1. α-gallium nitride, (F_{N} + Mn_{Ga}) complex, charge +2, spin 2, about Cs symmetry, nucleus: Ga with 4 N at 1.94 to 1.97 Å, 3.3 Å from the atom with the most spin: HSE06 (remark: the isotropic part lacks core polarization) isotropic hf interaction constant a of ⁶⁹Ga 16.6 MHz, axial hyperfine coupling constant b of ⁶⁹Ga (with A∥ = a + 2b) 0.97 MHz